Calculated properties

- Ta4N5 [#87], Au replacing Ta (Au_{Ta}): r²SCAN Au Bader charge 0.24 e, atomic magnetic moment of gold 0 μ_B, relaxation volume ΔV_rel 10.7 Å^3, minimum Au-N distance 1.94 angstrom
- TaN [P-62m], Au migration by the interstitial mechanism: r²SCAN net atomic charge of Au from Bader analysis, lowest-energy state -1.23 e, μ(Au) in the lowest-energy state 0 μ_B, defect relaxation volume in the ground state 23.6 Å^3, d_min(Au-Ta) in the lowest-energy configuration 2.31 angstrom, d_min(Au-N) in the lowest-energy configuration 2.66 angstrom
- Ni3Si [#221], single additional Au atom, kick-out configuration on an Ni site: r²SCAN Au Bader charge -0.60 e, atomic magnetic moment of gold 0 μ_B, relaxation volume ΔV_rel 26.3 Å^3, minimum Au-Ni distance 2.55 angstrom, minimum Au-Si distance 2.62 angstrom
- V2N [#162], Au replacing vanadium (Au_{V}): r²SCAN Au Bader charge -0.66 e, atomic magnetic moment of gold 0 μ_B, relaxation volume ΔV_rel 7.3 Å^3, minimum Au-N distance 2.25 angstrom, minimum Au-V distance 2.60 angstrom